According to r²SCAN, CoAuSe4 in P2/m has an absolute value of eQV_zz/h at the gold nucleus of 319 MHz and a highest-frequency Au NQR line of 162 MHz.
According to r²SCAN, In₅Sn in No. 12 has an energy above hull (E_hull) of 39 meV per atom.
At the r²SCAN level, YbCo₄P₁₂ in No. 204 shows a magnetic ordering (Curie) temperature of 47 K, a mean-field transition temperature T_MF of 54 K, an asymptotic Curie temperature of 54 K and a magnon energy bandwidth of 163 meV.
According to HSE06+SOC, WMo₂Se₄S₂ in No. 156 has an intrinsic Seebeck coefficient along the c axis at 600 K of 1117 μV/K and an intrinsic Seebeck coefficient along the c axis at 900 K of 664 μV/K.
At the r²SCAN level, ZnO in P63mc shows a polaron-renormalized hole effective mass of 3.5 m₀.
At the r²SCAN with HSE06 band edges level, nitrogen on the oxygen site in K-phase YSiO₂N in No. 15 (at (0.16, 0.48, 0.7), Wyckoff 8f, defect E_form minimized over allowed chemical potentials) (remark: By its imaginary polar vibration the perfect crystal would distort at 0 K, and these numbers are for the undistorted form) shows a midgap formation energy of 0.93 eV.
At the r²SCAN level, Sc₁₂MgCo₆ in No. 204 shows a mean spins by Hirshfeld partitioning (Co) of 0.66 μB.
According to r²SCAN, Ag₃Au₂In in No. 15 has an electric field gradient (EFG) V_zz at gold nuclei of -16.1 ×10²¹ V/m², a gold electric field gradient (EFG) asymmetry parameter of 0.35, an absolute value of eQV_zz/h at the gold nucleus of 213 MHz and a highest-frequency Au NQR line of 109 MHz.